When an O atom (bonded to 1 Ga and 2 Zn at 1.88 to 1.93 Å) in a-InGaZnO₄ model prepared by cooling at 3 K/ps (defect-free, melt-quenched sample 3) is calculated with r2SCAN (remark: such values missed their lab check; a learned potential made the glass), the quadrupole coupling C_Q of ¹⁷O is 4.37 MHz and the field-gradient asymmetry η is 0.24.